| Formula | Symmetry | Functional | Result |
|---|---|---|---|
| C$_{28}$H$_{28}$O$_{2}$P$_{2}$ | P$\bar{1}$ | r2SCAN+rVV10 shifted to the HSE06 gap | refractive index at 589 nm at 44° to the c axis 1.73; refractive index at 589 nm for light polarized at 36° to b 1.80; refractive index for 589 nm light polarised at an angle of 47° to the a-axis 1.93 |
| C$_{8}$H$_{10}$Br$_{2}$N$_{6}$Zn | P$\bar{1}$ | r2SCAN+rVV10 shifted to the HSE06 gap | refractive index at 589 nm for light polarized at 28° to b 1.74; refractive index at 589 nm at 27° to the c axis 1.78; refractive index for 589 nm light polarised at an angle of 61° to the a-axis 1.93 |